Calculated properties

Crystal	Symmetry	Case	Functional	Remark	Result
cubic InP	F-43m	As interstitial	DD-RSH-CAM	a lower state may be missing; a further charge may be stable; the guest may have taken a host atom's site; this method missed its lab check	lowest stable charge 0.00 e
the aqueous cleavage of the Si-C bond of Si(OH)3-CH3 (a cluster model of a low-k organosilicate) by HF2⁻	-	3 further explicit waters, etchant at 1 mol/L, associative path	DLPNO-CCSD(T)/CBS//B3LYP-D4 plus ωB97M-V/SMD solvation	this method missed its lab check; the change with temperature is unreliable; B3LYP-D4 and ωB97M-V disagree, so the saddle may be misplaced	log10 of the Eyring rate per bond in s⁻¹ (80 °C, 1 mol/L of etchant) -11.6
monoclinic ZrO2	P21/c	Al on Zr's site next to interstitial H, charge -2, atom: O with 1 Al at 1.87 Å and 3 Zr at 2.19 to 2.31 Å, 1.9 Å from the defect	PBEsol ΔSCF on r2SCAN geometries	such values missed their lab check	core-level O 1s binding-energy shift (relative to the same site in the perfect crystal) -0.68 eV; core-level O 1s binding-energy shift (relative to the mean over O's sites in the perfect crystal) -0.46 eV
Al	Fm-3m	in biaxial tension in (110), equal strains in the plane, free along its normal	DFT (r2SCAN)	-	strain normal to the plane (at 0.8% biaxial strain) -0.6 %; strain normal to the plane (at 2% biaxial strain) -1.5 %; strain normal to the plane (at 4% biaxial strain) -2.7 %; strain normal to the plane (at 6% biaxial strain) -3.7 %; strain normal to the plane (at 8% biaxial strain) -4.6 %; strain normal to the plane (at 10% biaxial strain) -5.3 %
gadolinium-doped tetragonal ZrO2 (space group P42/nmc) with Gd on 6.25% of its cation sites and compensating vacancies on 1.56% of its O sites	-	epitaxially strained to the (001) plane of the polar phase at -2% biaxial strain, in its own lowest-energy orientation, single Zr30Gd2O63 SQS	DFT (PBEsol)	the same calculation in r2SCAN+rVV10 missed its lab check	mean static permittivity (at fixed strain) 37.1; static permittivity normal to the film (at fixed strain, with its fourfold axis in the film's plane) 44.5; lowest principal static permittivity (at fixed strain) 23.2; middle principal static permittivity (at fixed strain) 41.3; highest principal static permittivity (at fixed strain) 46.6
pristine NiSi(010) in the Pnma setting with b as the smallest lattice parameter	-	Co atom (bonded to 4 C, and to 2 Si and 2 Ni of the surface) of intact adsorbed CoCp(CO)2, areal coverage of 0.89 per square nanometer	r2SCAN on r2SCAN+rVV10 geometries	the thin slab distorts; the surface is metastable, as it has a lower form; partly dissociated, with a bond stretched by over 18%; a bond of the surface opens	Bader charge of Co (ground state) 0.23 e; Bader charge of Co (with the core hole, counting its charge) 0.16 e; adsorbate's gain of Bader electrons with the core hole (which overstates the charge transfer) 0.90
amorphous InGaZnO4 with a low mass density of 5.24 g cm⁻³	-	O atom (bonded to 2 In and 1 Ga at 1.87 to 2.13 Å), quenched structure 2, no defects	r2SCAN with semicore states	such values missed their lab check; a learned potential made the glass	quadrupole coupling C_Q of ¹⁷O 5.34 MHz
atomic Cl adsorbed on diamond(100)-(2×1), with one H on each dimer atom	-	surface concentration 0.99E14 cm-2	rev-vdW-DF2//r2SCAN+rVV10	not checked against measurements; the gap nearly closes, so it's sensitive to the cell and method	adsorption energy (negative if bound) -1.03 eV; adsorption energy (against half a free Cl2 molecule) 0.38 eV
bare alpha-Al2O3 (0001)	-	C atom (bonded to H and 2 C; one of 4 alike) of intact adsorbed benzotriazole, areal coverage of 0.73 per square nanometer	r2SCAN+rVV10	-	bond length C-H 1.08 Å; shortest bond length C-C 1.38 Å; longest bond length C-C 1.41 Å; height above the adsorbate-free surface's top heavy atom 5.5 Å
amorphous-state HfF4	-	reaction Hf(CO)* + 4 F* → Hf vacancy + HfF4(CO)(g) at a top Hf atom (originally bonded to 6 F), periodic surface cell, 1.39 nm² in area	ωB97M-V//r2SCAN+rVV10	not checked against measurements; one site of one small amorphous model	desorption energy of the etch product 3.22 eV
polar orthorhombic (Pca2_1) ZrO2, La on 3.12% of cation sites, Y on 3.12% of cation sites, compensating O vacancies on 1.56% of O sites	-	σ = 0, one Zr30LaYO63 SQS supercell, coherent polarization reversal with polar/spacer layer exchange	DFT (r2SCAN)	not checked against measurements	switching barrier 37.1 meV per formula unit; energy of the reversed state relative to the start, with the dopants left in place 16.2 meV per formula unit; spontaneous polarization (half the charge switched along c) 45.4 μC/cm²
conversion of HF and GaCl2(NH2)(H2O) to NH3 and GaFCl2(H2O) in an aqueous medium	-	undissociated solutes at 1 mol L⁻¹ in pure water, no explicit solvent molecules	PBE0-D3(BJ)/SMD//B3LYP-D4	checked against only a few measurements; the continuum hydrates HF too weakly	Gibbs energy of reaction at 25 °C 20.6 kJ/mol
cleavage of the Si–O bond by aqueous F⁻ in the SiF3-OSi(OSiH3)3 cluster model of SiO2	-	3 extra explicit H2O, [etchant] = 1 M, associative pathway	PBE0-D3(BJ)/SMD//B3LYP-D4	this method missed its lab check; no saddle was found, so a constrained structure stands in for it	Gibbs energy of the first transition state relative to the separated reactants (Si-F forms, 25 °C) 35.4 kJ/mol
Sn-doped InGaZnO4 (R3m, 4% of In sites, 4.9×10²⁰ cm⁻³)	-	crystal with separate Ga and Zn layers, neutral dopants in a periodic supercell, undoped r2SCAN lattice parameters, without SOC	LAK on r2SCAN geometries	not checked against measurements	Fermi level above the conduction band edge (undoped host with as many electrons in jellium) 0.763 eV
gaseous ZrCp(NMe2)3	-	name: (cyclopentadienyl)tris(dimethylamido)zirconium	r2SCAN-D4//ωB97X-D3(BJ)	not checked against measurements	vertical ionization energy 6.54 eV; adiabatic ionization energy 6.37 eV
interstitial Nb in amorphous Ta2N	-	initially placed in the largest voids and relaxed, averaged over sites	DFT (r2SCAN)	this method missed its lab check; a learned potential made the glass; other atoms move most in some hops; the glass settled further at some sites; single hops understate the barrier to diffusion	barrier of the easiest single hop 2.30 eV; solution energy at the easiest hop's saddle (against bulk Nb) 2.05 eV